AlInN2 (R3m), (11-20) surface, 8.2 Å film by HSE06@PBE => calculated band gap 1.88 eV; vs lab value: Al0.5In0.5N (alloy, wurtzite, P63mc): optical gap 2.56 eV (film, sputtered on sapphire, degenerate n-type 10^20-10^21 cm-3, Burstein-Moss shifted)
Nb3AsP2 (Imm2) by AM05 => density of states within about 0.4 eV of the Fermi energy 0.288 states/eV per atom
MgV2O6 (C2/m), neutral Mg-on-vanadium antisite, periodic cell with 27 atoms by r2SCAN meta-GGA => cell spin magnetic moment 1 μB, max. atomic spin moment m_s 0.416 μB
ordered Sn0.25Ge0.75 (P3m1), Al substituting for Ge (site 3 of 9), site fraction 1/27 by GGA-PBE (remark: doubtful: it includes the strain energy of another functional's geometry) => substitution energy E_sub -0.04 eV
CoPtRhCuAl8 (Cmmm) by GGA-PBE (remark: doubtful: the cell and its end members may not have kept one structure) => enthalpy of mixing ΔH_mix from the Cmmm end members CoRh2CuAl8 and CoPt2CuAl8 2.976 meV atom⁻¹
Mo3CrN4 (P-6m2) by GGA-PBE (remark: doubtful) => wavenumber of the lowest-lying optical phonon at the Brillouin zone centre (negative if imaginary) 107.3 cm^-1
ordered In0.5Ga0.25Al0.25N (Pm), neutral missing N atom (next to 1 Al), periodic cell with 32 atoms by GGA-PBE (remark: doubtful: the result may have an error that comes from the set-up or the analysis) => average nearest-neighbor outward relaxation at the defect site 0.216 Å
ordered Ga0.6Al0.4P0.2Sb0.8 (Cm) by PET-OMat-S (machine-learned potential) => E_form -0.18 eV/atom
ordered AlP0.6As0.4(100) surface (Imm2), 3.9 Å thick film by GGA-PBE => conduction band minimum below the vacuum level 3.73 eV
ordered TiSi0.75Ge0.25 (P2/m), neutral Ti-on-Si antisite (site 2 of 3), pure-element reservoirs, 32-atom supercell by DFT-LDA (remark: doubtful: it includes the strain energy of another functional's geometry) => energy of formation 0.62 eV
SrBi3(111) surface (Pm-3m), 8.6 Å thick film by GGA-PBEsol => surface energy σ 0.45 J m⁻²
Fe4Co (I4/mmm), (001) surface, 7.1 Å film by r²SCAN+rVV10 (remark: doubtful: it includes the strain energy of another functional's geometry) => surface energy σ 2.99 J m⁻²
ZnSiN2 (R3m), (11-20) surface, 7.6 Å film by SevenNet-l3i5 (machine-learned potential) => surface energy σ 1.09 J m⁻²
W3MoSe3S3Te2 (Pm) by GGA-PBE (remark: doubtful: it includes the strain energy of another functional's geometry) => E_form -0.56 eV/atom
TiTaSi4(010) surface (Amm2), 7.1 Å thick film by GGA-PBEsol => surface energy σ 2.00 J m⁻²
ordered LiGa0.5Al0.5O2(010) surface (C2/m), 4.3 Å thick film by GGA-PBE => ionisation energy 5.34 eV
VSiC2 (P3m1) by MACE-MPA-0 (machine-learned potential) => average volume per atom 11.0 A^3/atom
PbO, neutral missing Pb atom in a sheet, 36-atom supercell, O-rich conditions by r2SCAN meta-GGA (remark: doubtful: it includes the strain energy of another functional's geometry) => energy of formation 2.21 eV
4H-Ag (P63/mmc), (0001) surface, 11.7 Å film by GGA-PBEsol => work function 4.56 eV; vs lab value: Ag (Fm-3m): work function 4.6 eV (electrode layer, UPS)
tetragonal HfO2(100) surface, 10.8 Å thick film by GGA-PBEsol => ionisation energy 5.95 eV
BiSc3Se2Te3S, sheet by HSE06 hybrid DFT (remark: doubtful) => conduction band minimum below the vacuum level 4.72 eV
CoFe, slab cut parallel to the (001) plane, t_film ≈ 8 Å, surface ∥ parent {110}_cubic, outermost Fe → Ru by DFT-LDA => density of states within about 0.2 eV of the Fermi energy 1.760 states/eV per atom, degree of spin polarisation around E_F -33.23 %, max. atomic spin moment m_s 1.596 μB
rock salt MgS by GGA-PBE => unit-cell parameter a 5.224 Å, D_calc 2.627 g/cm^3, average nearest-neighbor distance ⟨d_NN⟩ 2.612 Å, mean separation ⟨d⟩ between sulfur and its 6 closest neighbors 2.612 Å; vs lab value: a = 5.2 Å (cubic, 298 K), density 2.68 g/cm³ (pycnometry)
Bi3SbS4Br4 (Pm) by PBE+D3(BJ) => mean separation ⟨d⟩ between antimony and its 5 closest neighbors 2.763 Å, mean separation ⟨d⟩ between bismuth and its 5 closest neighbors 2.830 Å